Computed values

Calculations on CaClI [C2/m] with r2SCAN+rVV10 (remark: doubtful) yield a directional harmonic mean hole mass ⟨1/m_h*⟩⁻¹ of 1.071 m_0.

With TASK, we obtain for Pt₂TiS₃Se₃ [R3] (remark: doubtful) a directional harmonic mean hole mass ⟨1/m_h*⟩⁻¹ of 1.335 m_0.

With DFT-PBEsol, we obtain for Ti₃HfO₈ [R3̄m] a directional harmonic mean hole mass ⟨1/m_h*⟩⁻¹ of 0.636 m_0.

With rev-vdW-DF2, we obtain for WOBr₂I₂ [P1̄] (P1̄ ordered phase, 71% dissimilar pairs) (remark: doubtful: the gap is so narrow that the bands may be inverted) a directional harmonic mean hole mass ⟨1/m_h*⟩⁻¹ of 0.339 m_0.

Calculations on InF3 [R-3c] (on the lattice of IrF3) with mBJ (remark: doubtful) yield a directional harmonic mean hole mass ⟨1/m_h*⟩⁻¹ of 2.342 m_0.

Calculations on Cs2LiNF6 [Fm-3m] (at 3 GPa) with WC (remark: doubtful) yield a directional harmonic mean hole mass ⟨1/m_h*⟩⁻¹ of 3.709 m_0.

With DFT (LDA), we obtain for Ga₃AlO₆ [R3] (+3% (0001) biaxial strain, out-of-plane dimension fixed) a directional harmonic mean hole mass ⟨1/m_h*⟩⁻¹ of 1.590 m_0.

Calculations on Sn₃HfO₈ [P2] (3 GPa) with DFT-PBEsol (remark: doubtful) yield a directional harmonic mean hole mass ⟨1/m_h*⟩⁻¹ of 2.393 m_0.

With PBEsol+D3(BJ), we obtain for NaAs₃O₄I₂ [Amm2] a directional harmonic mean hole mass ⟨1/m_h*⟩⁻¹ of 0.552 m_0.

Calculations on Au₂BaGeS₂Se₂ [P2₁2₁2] with mBEEF yield a directional harmonic mean hole mass ⟨1/m_h*⟩⁻¹ of 0.606 m_0.

With rVV10, we obtain for Ga₂Te₂ClBr [Cm] (same cell size and shape as Al₂Te₂ClBr) a directional harmonic mean hole mass ⟨1/m_h*⟩⁻¹ of 0.352 m_0.

Calculations on AgBa₂SbO₆ [I4/m] (under uniaxial strain of +2.4% in the [001] direction, other dimensions fixed) with hybrid DFT (HSE06) (remark: doubtful: two programs disagree under PBEsol) yield a directional harmonic mean hole mass ⟨1/m_h*⟩⁻¹ of 2.841 m_0.